Computed values

r2SCAN + T-matrix and Boltzmann transport run on cubic diamond (C), bismuth at a substitutional site (Bi_{C}), charge state +1, free-carrier scattering neglected, defect concentration 1 × 10²⁰ cm⁻³ (remark: this method missed its lab check on dopants that give free carriers) finished: mean phonon scattering rate at 4 THz due solely to defect-induced IFC changes = 0.26 ns⁻¹, mean phonon scattering rate at 6 THz due solely to defect-induced IFC changes = 1.4 ns⁻¹, mean phonon scattering rate at 8 THz due solely to defect-induced IFC changes = 5.0 ns⁻¹, mean phonon scattering rate at 12 THz due solely to defect-induced IFC changes = 46 ns⁻¹, mean phonon scattering rate at 16 THz due solely to defect-induced IFC changes = 190 ns⁻¹, mean phonon scattering rate at 24 THz due solely to defect-induced IFC changes = 110 ns⁻¹
r2SCAN + T-matrix and Boltzmann transport run on zinc-blende GaAs (space group F-43m), Ca on Ga's site, charge -1, no free-carrier scattering, 1e20 defects/cm³ (remark: this method missed its lab check on dopants that give free carriers; the defect's scattering is probably a little low) finished: mean phonon scattering rate at 0.5 THz due solely to defect-induced IFC changes = 0.22 ns⁻¹, mean phonon scattering rate at 1 THz due solely to defect-induced IFC changes = 11 ns⁻¹, mean phonon scattering rate at 1.5 THz due solely to defect-induced IFC changes = 83 ns⁻¹, mean phonon scattering rate at 2 THz due solely to defect-induced IFC changes = 99 ns⁻¹, mean phonon scattering rate at 3 THz due solely to defect-induced IFC changes = 58 ns⁻¹, mean phonon scattering rate at 4 THz due solely to defect-induced IFC changes = 5.0 ns⁻¹
HSE06 (partly with r2SCAN force constants) + T-matrix and Boltzmann transport run on 4H-SiC, carbon-site fluorine (F_{C}), 4H polytype, hexagonal (h) C site, neutral, 1 unpaired electron, F relaxed off the site, 1e20 defects/cm³ (remark: the same calculation in r2SCAN missed its lab check; leaves out scattering by the defect's spin or reorientation; from a small supercell, whose images affect the defect strongly; rough, as a distortion around the defect is nearly unstable) finished: mean phonon scattering rate at 2 THz due solely to defect-induced IFC changes = 0.95 ns⁻¹, mean phonon scattering rate at 3 THz due solely to defect-induced IFC changes = 7.7 ns⁻¹, mean phonon scattering rate at 4 THz due solely to defect-induced IFC changes = 76 ns⁻¹, mean phonon scattering rate at 6 THz due solely to defect-induced IFC changes = 170 ns⁻¹, mean phonon scattering rate at 8 THz due solely to defect-induced IFC changes = 150 ns⁻¹, mean phonon scattering rate at 12 THz due solely to defect-induced IFC changes = 110 ns⁻¹
r2SCAN + T-matrix and Boltzmann transport run on zinc-blende InP (space group F-43m), Ru on In's site, charge +1, no free-carrier scattering, 1e20 defects/cm³ (remark: this method missed its lab check on dopants that give free carriers; the defect's scattering is probably a little low) finished: mean phonon scattering rate at 0.5 THz due solely to defect-induced IFC changes = 0.013 ns⁻¹, mean phonon scattering rate at 1 THz due solely to defect-induced IFC changes = 0.42 ns⁻¹, mean phonon scattering rate at 1.5 THz due solely to defect-induced IFC changes = 7.9 ns⁻¹, mean phonon scattering rate at 2 THz due solely to defect-induced IFC changes = 37 ns⁻¹, mean phonon scattering rate at 3 THz due solely to defect-induced IFC changes = 41 ns⁻¹
PBEsol (partly with r2SCAN force constants) + T-matrix and Boltzmann transport run on beta-Ga2O3, gallium-site titanium (Ti_{Ga}), q = +1 defects on Ga(oct) sites at 1E20/cm³, excl. free-carrier scattering (remark: the same calculation in r2SCAN missed its lab check on dopants that give free carriers; the defect's scattering is probably a little low; the change in the bonds probably reaches beyond the atoms calculated; the longest shear waves are probably too slow) finished: mean phonon scattering rate at 1 THz due solely to defect-induced IFC changes = 0.076 ns⁻¹
HSE06 (partly with r2SCAN force constants) + T-matrix and Boltzmann transport run on zinc-blende GeSi (space group F-43m), interstitial Fe, ordered model, neutral, 2 unpaired electrons, 1e20 defects/cm³ (remark: the same calculation in r2SCAN missed its lab check; leaves out scattering by the defect's spin or reorientation; from a small supercell, whose images affect the defect strongly; the real, disordered material conducts heat much less well) finished: mean phonon scattering rate at 0.5 THz due solely to defect-induced IFC changes = 0.0014 ns⁻¹, mean phonon scattering rate at 1 THz due solely to defect-induced IFC changes = 0.025 ns⁻¹, mean phonon scattering rate at 1.5 THz due solely to defect-induced IFC changes = 0.18 ns⁻¹, mean phonon scattering rate at 2 THz due solely to defect-induced IFC changes = 1.2 ns⁻¹, mean phonon scattering rate at 3 THz due solely to defect-induced IFC changes = 25 ns⁻¹, mean phonon scattering rate at 4 THz due solely to defect-induced IFC changes = 24 ns⁻¹
HSE06 (partly with r2SCAN force constants) + T-matrix and Boltzmann transport run on BN (space group F-43m), In on B's site, neutral, 1e20 defects/cm³ (remark: the same calculation in r2SCAN missed its lab check; from a small supercell, whose images affect the defect strongly) finished: mean phonon scattering rate at 3 THz due solely to defect-induced IFC changes = 0.17 ns⁻¹, mean phonon scattering rate at 4 THz due solely to defect-induced IFC changes = 0.56 ns⁻¹, mean phonon scattering rate at 6 THz due solely to defect-induced IFC changes = 3.6 ns⁻¹, mean phonon scattering rate at 8 THz due solely to defect-induced IFC changes = 17 ns⁻¹, mean phonon scattering rate at 12 THz due solely to defect-induced IFC changes = 200 ns⁻¹, mean phonon scattering rate at 16 THz due solely to defect-induced IFC changes = 130 ns⁻¹
r2SCAN + T-matrix and Boltzmann transport run on rutile SnO2 (space group P4_2/mnm), tin-site zinc (Zn_{Sn}), charge state -2, free-carrier scattering neglected, defect concentration 1 × 10²⁰ cm⁻³ (remark: this method missed its lab check on dopants that give free carriers; the defect's scattering is probably a little low; the change in the bonds probably reaches beyond the atoms calculated) finished: mean phonon scattering rate at 1.5 THz due solely to defect-induced IFC changes = 0.74 ns⁻¹, mean phonon scattering rate at 2 THz due solely to defect-induced IFC changes = 3.3 ns⁻¹, mean phonon scattering rate at 3 THz due solely to defect-induced IFC changes = 60 ns⁻¹, mean phonon scattering rate at 4 THz due solely to defect-induced IFC changes = 71 ns⁻¹, mean phonon scattering rate at 6 THz due solely to defect-induced IFC changes = 88 ns⁻¹, mean phonon scattering rate at 8 THz due solely to defect-induced IFC changes = 82 ns⁻¹
HSE06 (partly with r2SCAN force constants) + T-matrix and Boltzmann transport run on α-Al2O3, aluminum-site magnesium (Mg_{Al}), charge state -1, free-carrier scattering neglected, defect concentration 1 × 10²⁰ cm⁻³ (remark: the same calculation in r2SCAN missed its lab check on dopants that give free carriers; the defect's scattering is probably a little low) finished: mean phonon scattering rate at 2 THz due solely to defect-induced IFC changes = 0.044 ns⁻¹, mean phonon scattering rate at 3 THz due solely to defect-induced IFC changes = 0.23 ns⁻¹, mean phonon scattering rate at 4 THz due solely to defect-induced IFC changes = 0.81 ns⁻¹, mean phonon scattering rate at 6 THz due solely to defect-induced IFC changes = 6.8 ns⁻¹, mean phonon scattering rate at 8 THz due solely to defect-induced IFC changes = 28 ns⁻¹, mean phonon scattering rate at 12 THz due solely to defect-induced IFC changes = 67 ns⁻¹
r2SCAN + T-matrix and Boltzmann transport run on beta-Si3N4 (space group P6_3/m), silicon-site titanium (Ti_{Si}), neutral defects at 1e20 cm⁻³ (remark: this method missed its lab check; this method makes the pure crystal's conductivity far too high) finished: mean phonon scattering rate at 2 THz due solely to defect-induced IFC changes = 0.49 ns⁻¹, mean phonon scattering rate at 3 THz due solely to defect-induced IFC changes = 5.8 ns⁻¹, mean phonon scattering rate at 4 THz due solely to defect-induced IFC changes = 9.3 ns⁻¹, mean phonon scattering rate at 6 THz due solely to defect-induced IFC changes = 67 ns⁻¹, mean phonon scattering rate at 8 THz due solely to defect-induced IFC changes = 97 ns⁻¹, mean phonon scattering rate at 12 THz due solely to defect-induced IFC changes = 76 ns⁻¹
PBEsol (partly with r2SCAN force constants) + T-matrix and Boltzmann transport run on bixbyite In2O3 (space group Ia-3), Ga on In's site, S6-symmetric In site, charge +2, no free-carrier scattering, 1e20 defects/cm³ (remark: the same calculation in r2SCAN missed its lab check on dopants that give free carriers; the defect's scattering is probably a little low; rough, as an atom is too loosely held to be harmonic) finished: mean phonon scattering rate at 0.5 THz due solely to defect-induced IFC changes = 0.22 ns⁻¹, mean phonon scattering rate at 1 THz due solely to defect-induced IFC changes = 4.2 ns⁻¹, mean phonon scattering rate at 1.5 THz due solely to defect-induced IFC changes = 33 ns⁻¹, mean phonon scattering rate at 2 THz due solely to defect-induced IFC changes = 100 ns⁻¹, mean phonon scattering rate at 3 THz due solely to defect-induced IFC changes = 130 ns⁻¹, mean phonon scattering rate at 4 THz due solely to defect-induced IFC changes = 100 ns⁻¹
r2SCAN + T-matrix and Boltzmann transport run on 2H-AlN, aluminum-site silicon (Si_{Al}), charge state +1, free-carrier scattering neglected, defect concentration 1 × 10²⁰ cm⁻³ (remark: this method missed its lab check on dopants that give free carriers; the defect's scattering is probably a little low) finished: mean phonon scattering rate at 2 THz due solely to defect-induced IFC changes = 0.021 ns⁻¹, mean phonon scattering rate at 3 THz due solely to defect-induced IFC changes = 0.12 ns⁻¹, mean phonon scattering rate at 4 THz due solely to defect-induced IFC changes = 0.46 ns⁻¹, mean phonon scattering rate at 6 THz due solely to defect-induced IFC changes = 3.4 ns⁻¹, mean phonon scattering rate at 8 THz due solely to defect-induced IFC changes = 22 ns⁻¹, mean phonon scattering rate at 12 THz due solely to defect-induced IFC changes = 22 ns⁻¹
PBEsol (partly with r2SCAN force constants) + T-matrix and Boltzmann transport run on rock-salt MgO, magnesium-site lead (Pb_{Mg}), neutral defects at 1e20 cm⁻³ (remark: the same calculation in r2SCAN missed its lab check) finished: mean phonon scattering rate at 2 THz due solely to defect-induced IFC changes = 0.40 ns⁻¹, mean phonon scattering rate at 3 THz due solely to defect-induced IFC changes = 2.3 ns⁻¹, mean phonon scattering rate at 4 THz due solely to defect-induced IFC changes = 9.7 ns⁻¹, mean phonon scattering rate at 6 THz due solely to defect-induced IFC changes = 140 ns⁻¹, mean phonon scattering rate at 8 THz due solely to defect-induced IFC changes = 130 ns⁻¹, mean phonon scattering rate at 12 THz due solely to defect-induced IFC changes = 200 ns⁻¹
HSE06 (partly with r2SCAN force constants) + T-matrix and Boltzmann transport run on diamond cubic Si (space group Fd-3m), boron at a substitutional site (B_{Si}), charge state -1, free-carrier scattering neglected, defect concentration 1 × 10²⁰ cm⁻³ (remark: the same calculation in r2SCAN missed its lab check on dopants that give free carriers) finished: mean phonon scattering rate at 1 THz due solely to defect-induced IFC changes = 0.0050 ns⁻¹, mean phonon scattering rate at 1.5 THz due solely to defect-induced IFC changes = 0.030 ns⁻¹, mean phonon scattering rate at 2 THz due solely to defect-induced IFC changes = 0.12 ns⁻¹, mean phonon scattering rate at 3 THz due solely to defect-induced IFC changes = 1.3 ns⁻¹, mean phonon scattering rate at 4 THz due solely to defect-induced IFC changes = 12 ns⁻¹, mean phonon scattering rate at 6 THz due solely to defect-induced IFC changes = 42 ns⁻¹
r2SCAN + T-matrix and Boltzmann transport run on wurtzite BeO (space group P6_3mc), oxygen-site nitrogen (N_{O}), charge-neutral paramagnetic centers with 1 unpaired electron, N_def = 1×10^20 cm^-3 (remark: this method missed its lab check; leaves out scattering by the defect's spin or reorientation) finished: mean phonon scattering rate at 3 THz due solely to defect-induced IFC changes = 3.6 ns⁻¹, mean phonon scattering rate at 4 THz due solely to defect-induced IFC changes = 14 ns⁻¹, mean phonon scattering rate at 6 THz due solely to defect-induced IFC changes = 98 ns⁻¹, mean phonon scattering rate at 8 THz due solely to defect-induced IFC changes = 140 ns⁻¹, mean phonon scattering rate at 12 THz due solely to defect-induced IFC changes = 69 ns⁻¹, mean phonon scattering rate at 16 THz due solely to defect-induced IFC changes = 57 ns⁻¹
HSE06 (partly with r2SCAN force constants) + T-matrix and Boltzmann transport run on zinc-blende InAs (space group F-43m), arsenic-site hydrogen (H_{As}), 1E20 defects/cm3 of charge +2, H shifted off its lattice site (interstitial-like, adjacent vacancy), phonon scattering by carriers not included (remark: the same calculation in r2SCAN missed its lab check on dopants that give free carriers; the defect's scattering is probably a little low) finished: mean phonon scattering rate at 0.5 THz due solely to defect-induced IFC changes = 0.65 ns⁻¹, mean phonon scattering rate at 1 THz due solely to defect-induced IFC changes = 36 ns⁻¹, mean phonon scattering rate at 1.5 THz due solely to defect-induced IFC changes = 86 ns⁻¹, mean phonon scattering rate at 2 THz due solely to defect-induced IFC changes = 89 ns⁻¹
r2SCAN + T-matrix and Boltzmann transport run on diamond-cubic Ge, cadmium at a substitutional site (Cd_{Ge}), charge state -2, free-carrier scattering neglected, defect concentration 1 × 10²⁰ cm⁻³ (remark: this method missed its lab check on dopants that give free carriers) finished: mean phonon scattering rate at 0.5 THz due solely to defect-induced IFC changes = 0.050 ns⁻¹, mean phonon scattering rate at 1 THz due solely to defect-induced IFC changes = 0.98 ns⁻¹, mean phonon scattering rate at 1.5 THz due solely to defect-induced IFC changes = 12 ns⁻¹, mean phonon scattering rate at 2 THz due solely to defect-induced IFC changes = 130 ns⁻¹, mean phonon scattering rate at 3 THz due solely to defect-induced IFC changes = 56 ns⁻¹, mean phonon scattering rate at 4 THz due solely to defect-induced IFC changes = 8.1 ns⁻¹
HSE06 (partly with r2SCAN force constants) + T-matrix and Boltzmann transport run on B3 AlP, phosphorus-site sulfur (S_{P}), charge state +1, free-carrier scattering neglected, defect concentration 1 × 10²⁰ cm⁻³ (remark: the same calculation in r2SCAN missed its lab check on dopants that give free carriers; the defect's scattering is probably a little low) finished: mean phonon scattering rate at 1 THz due solely to defect-induced IFC changes = 0.0027 ns⁻¹, mean phonon scattering rate at 1.5 THz due solely to defect-induced IFC changes = 0.016 ns⁻¹, mean phonon scattering rate at 2 THz due solely to defect-induced IFC changes = 0.062 ns⁻¹, mean phonon scattering rate at 3 THz due solely to defect-induced IFC changes = 0.82 ns⁻¹, mean phonon scattering rate at 4 THz due solely to defect-induced IFC changes = 4.6 ns⁻¹, mean phonon scattering rate at 6 THz due solely to defect-induced IFC changes = 3.9 ns⁻¹
HSE06 (partly with r2SCAN force constants) + T-matrix and Boltzmann transport run on monoclinic ZrO2, oxygen-site hydrogen (H_{O}), three-coordinate oxygen site, charge state +1, defect density 1 × 10^20 cm^-3, without electron-phonon scattering (remark: the same calculation in r2SCAN missed its lab check on dopants that give free carriers; the defect's scattering is probably a little low; the host's anharmonic force constants fit less well than usual) finished: mean phonon scattering rate at 1.5 THz due solely to defect-induced IFC changes = 0.44 ns⁻¹, mean phonon scattering rate at 2 THz due solely to defect-induced IFC changes = 1.5 ns⁻¹, mean phonon scattering rate at 3 THz due solely to defect-induced IFC changes = 9.4 ns⁻¹, mean phonon scattering rate at 4 THz due solely to defect-induced IFC changes = 30 ns⁻¹, mean phonon scattering rate at 6 THz due solely to defect-induced IFC changes = 58 ns⁻¹, mean phonon scattering rate at 8 THz due solely to defect-induced IFC changes = 85 ns⁻¹
HSE06 (partly with r2SCAN force constants) + T-matrix and Boltzmann transport run on cubic BAs (space group F-43m), fluorine at an interstitial site (F_{i}), charge state -1, free-carrier scattering neglected, defect concentration 1 × 10²⁰ cm⁻³ (remark: the same calculation in r2SCAN missed its lab check on dopants that give free carriers) finished: mean phonon scattering rate at 1.5 THz due solely to defect-induced IFC changes = 0.10 ns⁻¹, mean phonon scattering rate at 2 THz due solely to defect-induced IFC changes = 0.32 ns⁻¹, mean phonon scattering rate at 3 THz due solely to defect-induced IFC changes = 1.6 ns⁻¹, mean phonon scattering rate at 4 THz due solely to defect-induced IFC changes = 7.8 ns⁻¹, mean phonon scattering rate at 6 THz due solely to defect-induced IFC changes = 19 ns⁻¹, mean phonon scattering rate at 8 THz due solely to defect-induced IFC changes = 12 ns⁻¹
r2SCAN + T-matrix and Boltzmann transport run on cubic AlSb (space group F-43m), aluminum-site boron (B_{Al}), neutral defects at 1e20 cm⁻³ (remark: this method missed its lab check) finished: mean phonon scattering rate at 0.5 THz due solely to defect-induced IFC changes = 0.019 ns⁻¹, mean phonon scattering rate at 1 THz due solely to defect-induced IFC changes = 0.41 ns⁻¹, mean phonon scattering rate at 1.5 THz due solely to defect-induced IFC changes = 5.4 ns⁻¹, mean phonon scattering rate at 2 THz due solely to defect-induced IFC changes = 30 ns⁻¹, mean phonon scattering rate at 3 THz due solely to defect-induced IFC changes = 83 ns⁻¹
PBEsol (partly with r2SCAN force constants) + T-matrix and Boltzmann transport run on zinc-blende GaP (space group F-43m), O on P's site, charge +1, no free-carrier scattering, 1e20 defects/cm³ (remark: the same calculation in r2SCAN missed its lab check on dopants that give free carriers; the defect's scattering is probably a little low; rough, as an atom is too loosely held to be harmonic) finished: mean phonon scattering rate at 0.5 THz due solely to defect-induced IFC changes = 0.19 ns⁻¹, mean phonon scattering rate at 1 THz due solely to defect-induced IFC changes = 14 ns⁻¹, mean phonon scattering rate at 1.5 THz due solely to defect-induced IFC changes = 61 ns⁻¹, mean phonon scattering rate at 2 THz due solely to defect-induced IFC changes = 17 ns⁻¹, mean phonon scattering rate at 3 THz due solely to defect-induced IFC changes = 48 ns⁻¹
HSE06 (partly with r2SCAN force constants) + T-matrix and Boltzmann transport run on zinc-blende AlAs (space group F-43m), H on As's site, charge +2, H relaxed off the site, no free-carrier scattering, 1e20 defects/cm³ (remark: the same calculation in r2SCAN missed its lab check on dopants that give free carriers; the defect's scattering is probably a little low) finished: mean phonon scattering rate at 0.5 THz due solely to defect-induced IFC changes = 0.095 ns⁻¹, mean phonon scattering rate at 1 THz due solely to defect-induced IFC changes = 2.0 ns⁻¹, mean phonon scattering rate at 1.5 THz due solely to defect-induced IFC changes = 24 ns⁻¹, mean phonon scattering rate at 2 THz due solely to defect-induced IFC changes = 170 ns⁻¹, mean phonon scattering rate at 3 THz due solely to defect-induced IFC changes = 96 ns⁻¹, mean phonon scattering rate at 4 THz due solely to defect-induced IFC changes = 97 ns⁻¹
HSE06 (partly with r2SCAN force constants) + T-matrix and Boltzmann transport run on rhombohedral GaInZnO4 (space group R3m), gallium-site silicon (Si_{Ga}), ordered host, 1×10²⁰ defects per cm³ in charge state +1, excluding free-carrier scattering (remark: the same calculation in r2SCAN missed its lab check on dopants that give free carriers; the defect's scattering is probably a little low; the real, disordered material conducts heat much less well) finished: mean phonon scattering rate at 0.5 THz due solely to defect-induced IFC changes = 0.0028 ns⁻¹, mean phonon scattering rate at 1 THz due solely to defect-induced IFC changes = 0.040 ns⁻¹, mean phonon scattering rate at 1.5 THz due solely to defect-induced IFC changes = 0.19 ns⁻¹, mean phonon scattering rate at 2 THz due solely to defect-induced IFC changes = 0.79 ns⁻¹, mean phonon scattering rate at 3 THz due solely to defect-induced IFC changes = 24 ns⁻¹, mean phonon scattering rate at 4 THz due solely to defect-induced IFC changes = 9.6 ns⁻¹